Simulation summary

* TaIr4Al5 [P4/mmm], Ga substituting for Al (site 2 of 3), 1 in 20: DFT (r2SCAN) average DOS within approximately ±0.4 eV of the Fermi level 0.242 states/eV per atom
* Ba3CrN3 [P6_3/m, no. 176], carbon on the nitrogen site, substituted fraction x = 1/12: DFT (r2SCAN) average DOS within approximately ±0.4 eV of the Fermi level 0.097 states/eV per atom, near-EF spin polarization -11.36 %, M_tot per cell 0.990 μB, largest atomic spin magnetic moment 0.033 μB
* CuO (copper(II) oxide) [P4_2/mmc, no. 131], gold on the copper site, substituted fraction x = 1/16: DFT (LDA) average DOS within approximately ±0.4 eV of the Fermi level 0.563 states/eV per atom
* NbMoS3Se [P1, no. 1], antimony on the selenium site, substituted fraction x = 1/6: HSE06+D3(BJ) average DOS within approximately ±0.4 eV of the Fermi level 0.263 states/eV per atom
* ScIr2In [Fm-3m]: hybrid DFT (HSE06) average DOS within approximately ±0.4 eV of the Fermi level 0.167 states/eV per atom
* HfZr3WC5 [R3m, no. 160], neutral carbon vacancy (site 4 of 5), 30-atom supercell: DFT-PBEsol average DOS within approximately ±0.4 eV of the Fermi level 0.224 states/eV per atom
* Hf2ZrPd9 [P4/mmm, no. 123], neutral palladium vacancy (site 4 of 4), 24-atom supercell: SOGGA (remark: doubtful: the average over energy may be far from the value at the Fermi level itself, and can even change the other way) average DOS within approximately ±0.4 eV of the Fermi level 0.449 states/eV per atom
* AuAg2S2 [I4/mmm, no. 139], selenium on the sulfur site, substituted fraction x = 1/10: vdW-DF-cx average DOS within approximately ±0.4 eV of the Fermi level 0.221 states/eV per atom
* Ag3SiTe4 [I-42m]: DFT-PBEsol average DOS within approximately ±0.4 eV of the Fermi level 0.471 states/eV per atom
* W2VMoS2Te5Se [P1, no. 1]: r²SCAN+D3(BJ) average DOS within approximately ±0.4 eV of the Fermi level 0.392 states/eV per atom, mixing enthalpy with respect to Cm W2Mo2S2Te5Se and Cm W2V2S2Te5Se 5.300 meV atom⁻¹
* L10 AuCu [P4/mmm]: DFT (LDA) average DOS within approximately ±0.4 eV of the Fermi level 0.287 states/eV per atom
* RhPtNiGa [F-43m, no. 216]: DFT (r2SCAN) average DOS within approximately ±0.4 eV of the Fermi level 0.838 states/eV per atom, near-EF spin polarization -67.48 %, largest atomic spin magnetic moment 0.862 μB
* Ru4FeAl5 [P4/mmm], neutral Ru-on-Al antisite (site 1 of 3), 40-atom cell: DFT (r2SCAN) average DOS within approximately ±0.4 eV of the Fermi level 0.549 states/eV per atom, near-EF spin polarization -17.60 %, M_tot per cell 12.25 μB, largest atomic spin magnetic moment 2.398 μB
* Lu4NiGa12 [Im-3m, no. 229], hafnium on the lutetium site, substituted fraction x = 1/8: r²SCAN-L average DOS within approximately ±0.4 eV of the Fermi level 0.282 states/eV per atom
* Ti2Ru [I4/mmm, no. 139], tantalum on the titanium site, substituted fraction x = 1/18: DFT (r2SCAN) average DOS within approximately ±0.4 eV of the Fermi level 0.896 states/eV per atom
* Mg3YRhNi7 [Cm], Ca substituting for Mg (next to 1 Mg, 9 Ni, 3 Rh and 3 Y), 1 in 9: optB88-vdW average DOS within approximately ±0.4 eV of the Fermi level 0.912 states/eV per atom
* HfPd2P2 [P-3m1, no. 164], neutral antisite hafnium on the phosphorus sublattice, 30-atom supercell: LAK average DOS within approximately ±0.4 eV of the Fermi level 0.449 states/eV per atom
* Ti4NbC3N2 [R-3m], neutral Nb vacancy, 40-atom cell: DFT-PBEsol average DOS within approximately ±0.4 eV of the Fermi level 0.261 states/eV per atom
* Ag3Pd3InSb [Imm2]: optB88-vdW average DOS within approximately ±0.4 eV of the Fermi level 0.380 states/eV per atom
* Au5Ag2 [P-1]: hybrid DFT (HSE06) average DOS within approximately ±0.4 eV of the Fermi level 0.229 states/eV per atom
* La2AgGa10 [C2/m, no. 12], neutral gallium vacancy (site 1 of 4), 26-atom supercell: DFT (r2SCAN) (remark: doubtful: the k-mesh, or the interpolation on it, may be too coarse) average DOS within approximately ±0.4 eV of the Fermi level 0.316 states/eV per atom
* Rb2LiVF6 [Fm-3m, no. 225], nickel on the vanadium site, substituted fraction x = 1/4: DFT (r2SCAN) (remark: doubtful: the average over energy may be far from the value at the Fermi level itself, and can even change the other way) average DOS within approximately ±0.4 eV of the Fermi level 0.234 states/eV per atom
* Cu2Sb2S5, tin on the antimony site in a sheet, substituted fraction x = 1/8: r²SCAN+D3(BJ)-ATM (remark: doubtful: the cells may differ in a second way, such as a distortion that only some of them made, so their differences needn't come from the stated change) average DOS within approximately ±0.4 eV of the Fermi level 0.490 states/eV per atom
* Au8AgIn2 [Immm]: optPBE-vdW average DOS within approximately ±0.4 eV of the Fermi level 0.331 states/eV per atom